First-principles data

pristine (10-10) facet of β-phase Si<sub>3</sub>N<sub>4</sub>, surface N atom (bonded to 4 Si; 1.9 Å below the adsorbate-free surface's top heavy atom) beside intact adsorbed acetic acid, adsorbed at a surface density of 0.76 × 10¹⁴ per cm² by r2SCAN+rVV10 (remark: at best metastable, as a reacted form is lower; a bond of the surface opens) => smallest bonded N–Si distance 1.85 Å, max. N-Si bond distance 2.01 Å